Calculated properties

At the CCSD(T)//ωB97X-D3(BJ) level, the homogeneous gas-phase protolytic reaction between Ga(CH3O)(CH3)2 and CH3OH producing Ga(CH3O)2(CH3) and CH4 shows a ΔrH(298 K) of -74.0 kJ mol⁻¹. At the r2SCAN-D4//ωB97X-D3(BJ) level, ZrCl4 + Si2Cl6 → Zr(SiCl3)Cl3 + SiCl4 (silylation, gas phase) (remark: not checked against measurements; an atom bridges the metal and another atom in the product) shows a ΔrH(298 K) of 103.0 kJ mol⁻¹. At the r2SCAN-D4//ωB97X-D3(BJ) level, the homogeneous gas-phase protolytic reaction between Hf(NH2)2F2 and NH3 producing Hf(NH2)3F and HF (remark: the same calculation in ωB97M-V missed its lab check on transition metals' reaction enthalpies) shows a ΔrH(298 K) of 119.6 kJ mol⁻¹. According to ωB97M-V//ωB97X-D3(BJ), the gas-phase oxidative addition Ir(hfac)(CO)2 + SiH2Cl2 → IrH(SiHCl2)(hfac)(CO)2 (hfac: hexafluoroacetylacetonate) (remark: this method missed its lab check on transition metals' reaction enthalpies) has a ΔrH(298 K) of -64.6 kJ mol⁻¹, a ΔG of reaction at 100 °C and 1 bar of -3.6 kJ mol⁻¹, a ΔG of reaction at 200 °C and 1 bar of 13.7 kJ mol⁻¹, a ΔG of reaction at 300 °C and 1 bar of 30.9 kJ mol⁻¹ and a ΔG of reaction at 400 °C and 1 bar of 48.1 kJ mol⁻¹. According to PBE0-D3(BJ)//ωB97X-D3(BJ), the gas-phase protolysis MoH2Cp2 + (CH3)3CNH2 → MoH((CH3)3CNH)Cp2 + H2 (remark: the same calculation in ωB97M-V missed its lab check on transition metals' reaction enthalpies) has a ΔrH(298 K) of 75.2 kJ mol⁻¹. According to CCSD(T)//ωB97X-D3(BJ), the homogeneous gas-phase protolytic reaction between InClI2 and HI producing InI3 and HCl has a ΔrH(298 K) of -31.6 kJ mol⁻¹. At the PBE0-D3(BJ)//ωB97X-D3(BJ) level, the protonolysis reaction SnCl4 + CH3CH(CH3)OH → Sn(CH3CH(CH3)O)Cl3 + HCl in the gas phase shows a ΔrH(298 K) of 49.2 kJ mol⁻¹. At the CCSD(T)//ωB97X-D3(BJ) level, the gas-phase oxygen transfer Rh(EtCp) + N2O → RhO(EtCp) + N2 (remark: the same calculation in ωB97M-V missed its lab check on transition metals' reaction enthalpies) shows a ΔrH(298 K) of -338.6 kJ mol⁻¹. At the ωB97M-V//ωB97X-D3(BJ) level, the homogeneous gas-phase protolytic reaction between AlH(CH3)2 and PH3 producing AlH(CH3)(PH2) and CH4 shows a ΔrH(298 K) of -45.4 kJ mol⁻¹, a ΔG of reaction at 100 °C and 1 bar of -42.8 kJ mol⁻¹, a ΔG of reaction at 200 °C and 1 bar of -42.4 kJ mol⁻¹, a ΔG of reaction at 300 °C and 1 bar of -42.1 kJ mol⁻¹ and a ΔG of reaction at 400 °C and 1 bar of -41.8 kJ mol⁻¹. At the r2SCAN-D4//ωB97X-D3(BJ) level, the gas-phase ligand metathesis Ta(N(CH3)2)5 + Si2H6 → TaH(N(CH3)2)4 + CH3N(CH3)SiH2SiH3 (remark: not checked against measurements) shows a ΔrH(298 K) of 29.2 kJ mol⁻¹. According to ωB97M-V//ωB97X-D3(BJ), the homogeneous gas-phase protolytic reaction between TaClF4 and HCl producing TaCl2F3 and HF (remark: this method missed its lab check on transition metals' reaction enthalpies) has a ΔrH(298 K) of 33.8 kJ mol⁻¹, a ΔG of reaction at 100 °C and 1 bar of 35.0 kJ mol⁻¹, a ΔG of reaction at 200 °C and 1 bar of 35.4 kJ mol⁻¹, a ΔG of reaction at 300 °C and 1 bar of 35.7 kJ mol⁻¹ and a ΔG of reaction at 400 °C and 1 bar of 36.1 kJ mol⁻¹. At the ωB97M-V//ωB97X-D3(BJ) level, the gas-phase formation of CrH(O)2Cl and SiCl(CH3)3 from CrO2Cl2 and SiH(CH3)3 via ligand exchange (remark: not checked against measurements; a species has a lower, rearranged form) shows a ΔrH(298 K) of -42.5 kJ mol⁻¹, a ΔG of reaction at 100 °C and 1 bar of -46.3 kJ mol⁻¹, a ΔG of reaction at 200 °C and 1 bar of -47.4 kJ mol⁻¹, a ΔG of reaction at 300 °C and 1 bar of -48.5 kJ mol⁻¹ and a ΔG of reaction at 400 °C and 1 bar of -49.7 kJ mol⁻¹. According to r2SCAN-D4//ωB97X-D3(BJ), the gas-phase formation of GeBrCl3 and BBr2Cl from GeCl4 and BBr3 via ligand exchange (remark: not checked against measurements) has a ΔrH(298 K) of -17.6 kJ mol⁻¹. At the ωB97M-V//ωB97X-D3(BJ) level, the formation of CH3B(CH3)SiHClCH3 from B(CH3)3 and SiHCl via gas-phase insertion shows a ΔrH(298 K) of -161.6 kJ mol⁻¹, a ΔG of reaction at 100 °C and 1 bar of -103.7 kJ mol⁻¹, a ΔG of reaction at 200 °C and 1 bar of -88.3 kJ mol⁻¹, a ΔG of reaction at 300 °C and 1 bar of -73.3 kJ mol⁻¹ and a ΔG of reaction at 400 °C and 1 bar of -58.4 kJ mol⁻¹. At the ωB97M-V//ωB97X-D3(BJ) level, the gas-phase protolysis RhCl3 + CH3SH → Rh(CH3S)Cl2 + HCl (remark: this method missed its lab check on transition metals' reaction enthalpies; a ground state's spin is unsure) shows a ΔrH(298 K) of -74.9 kJ mol⁻¹, a ΔG of reaction at 100 °C and 1 bar of -74.4 kJ mol⁻¹, a ΔG of reaction at 200 °C and 1 bar of -74.2 kJ mol⁻¹, a ΔG of reaction at 300 °C and 1 bar of -74.1 kJ mol⁻¹ and a ΔG of reaction at 400 °C and 1 bar of -74.1 kJ mol⁻¹. According to PW6B95-D3(BJ)//ωB97X-D3(BJ), the gas-phase reaction Ru(dmpd)2 + SiH(NH2)3 → RuH(dmpd) + Si(NH2)3(CH(C(CH2)(CH3))2) (second reactant: a molecular model of a hydride on nitride; surface modeled: silicon nitride; dmpd: 2,4-dimethylpentadienyl) (remark: not checked against measurements) has a ΔrH(298 K) of 241.3 kJ mol⁻¹. At the PBE0-D3(BJ)//ωB97X-D3(BJ) level, the gas-phase oxidative addition Ir(hfac)(CO)2 + N2H4 → Ir(hfac)(NH2)2(CO)2 (hfac: hexafluoroacetylacetonate) (remark: the same calculation in ωB97M-V missed its lab check on transition metals' reaction enthalpies) shows a ΔrH(298 K) of -27.3 kJ mol⁻¹. According to CCSD(T)//ωB97X-D3(BJ), the gas-phase ligand exchange ScBr3 + SiF4 → ScBr2F + SiBrF3 (remark: not checked against measurements) has a ΔrH(298 K) of 57.6 kJ mol⁻¹. According to PW6B95-D3(BJ)//ωB97X-D3(BJ), the gas-phase ligand exchange Ir(hfac)(CO)2 + SiH3N(CH3)2 → Ir(N(CH3)2)(CO)2 + SiH3OC(CF3)(CHC(CF3)(O)) (hfac: hexafluoroacetylacetonate) (remark: not checked against measurements) has a ΔrH(298 K) of 117.8 kJ mol⁻¹. According to PBE0-D3(BJ)//ωB97X-D3(BJ), the gas-phase oxidative addition RuCl2(CO)2 + HI → RuHCl2I(CO)2 (remark: the same calculation in ωB97M-V missed its lab check on transition metals' reaction enthalpies) has a ΔrH(298 K) of 20.1 kJ mol⁻¹. At the PBE0-D3(BJ)//ωB97X-D3(BJ) level, the gas-phase ligand exchange Sc(MeCp)3 + Al(CH3)3 → Sc(MeCp)2(CH3) + Al(MeCp)(CH3)2 (remark: not checked against measurements) shows a ΔrH(298 K) of 46.9 kJ mol⁻¹. According to CCSD(T)//ωB97X-D3(BJ), the homogeneous gas-phase protolytic reaction between NiCl2 and PH3 producing Ni(PH2)Cl and HCl (remark: the same calculation in ωB97M-V missed its lab check on transition metals' reaction enthalpies; a large T1 diagnostic) has a ΔrH(298 K) of 98.3 kJ mol⁻¹. According to PW6B95-D3(BJ)//ωB97X-D3(BJ), the gas-phase protolysis WH2Cp2 + CH3CH2OH → WH2(CH3CH2O)Cp + CpH (remark: the same calculation in ωB97M-V missed its lab check on transition metals' reaction enthalpies) has a ΔrH(298 K) of 131.0 kJ mol⁻¹. According to CCSD(T)//ωB97X-D3(BJ), the protonolysis reaction PtF6 + (CH3)2NNH2 → Pt(CH3N(CH3)NH)F5 + HF in the gas phase (remark: the same calculation in ωB97M-V missed its lab check on transition metals' reaction enthalpies; strong spin-orbit coupling is left out) has a ΔrH(298 K) of -468.1 kJ mol⁻¹. At the PW6B95-D3(BJ)//ωB97X-D3(BJ) level, the gas-phase ligand exchange HfHI3 + SiH4 → HfH2I2 + SiH3I (remark: not checked against measurements) shows a ΔrH(298 K) of 126.3 kJ mol⁻¹. At the r2SCAN-D4//ωB97X-D3(BJ) level, the gas-phase abstraction pathway from SnCl2 + GeH3 to SnCl + GeH3Cl shows a ΔrH(298 K) of 0.0 kJ mol⁻¹. At the PBE0-D3(BJ)//ωB97X-D3(BJ) level, the gas-phase abstraction Ir(cod)Cp + H → Ir(cyclo[CH2CH2CHCHCH2CHCHCH])Cp + H2 (cod: 1,5-cyclooctadiene) (remark: the same calculation in ωB97M-V missed its lab check on transition metals' reaction enthalpies) shows a ΔrH(298 K) of -47.0 kJ mol⁻¹. At the r2SCAN-D4//ωB97X-D3(BJ) level, the Sb(N(CH3)2)2(SiH3) + SiH3N(CH3)2 product channel of the gas-phase Sb(N(CH3)2)3 + Si2H6 reaction (remark: not checked against measurements) shows a ΔrH(298 K) of -39.4 kJ mol⁻¹. At the ωB97M-V//ωB97X-D3(BJ) level, the gas-phase ligand exchange Ni(acac)2 + SiH3N(CH3)2 → Ni(N(CH3)2)(acac) + SiH3OC(CH3)(CHC(CH3)(O)) (acac: acetylacetonate) (remark: not checked against measurements; a ground state's spin is unsure) shows a ΔrH(298 K) of 121.3 kJ mol⁻¹, a ΔG of reaction at 100 °C and 1 bar of 118.9 kJ mol⁻¹, a ΔG of reaction at 200 °C and 1 bar of 118.3 kJ mol⁻¹, a ΔG of reaction at 300 °C and 1 bar of 117.7 kJ mol⁻¹ and a ΔG of reaction at 400 °C and 1 bar of 117.1 kJ mol⁻¹. According to PW6B95-D3(BJ)//ωB97X-D3(BJ), the gas-phase abstraction Ru(cymene)(chd) + CH3 → Ru(cyclo[C(CH(CH3)2)CHCHC(CH2)CHCH])(chd) + CH4 (chd: 1,3-cyclohexadiene, cymene: p-cymene) (remark: the same calculation in ωB97M-V missed its lab check on transition metals' reaction enthalpies) has a ΔrH(298 K) of -66.4 kJ mol⁻¹. At the PW6B95-D3(BJ)//ωB97X-D3(BJ) level, the gas-phase formation of TaH3I2 and BH2I from TaH2I3 and BH3 via ligand exchange (remark: not checked against measurements) shows a ΔrH(298 K) of 86.2 kJ mol⁻¹. According to PW6B95-D3(BJ)//ωB97X-D3(BJ), the homogeneous gas-phase protolytic reaction between Ru(OH)F4 and H2O producing Ru(OH)2F3 and HF (remark: the same calculation in ωB97M-V missed its lab check on transition metals' reaction enthalpies) has a ΔrH(298 K) of -27.2 kJ mol⁻¹.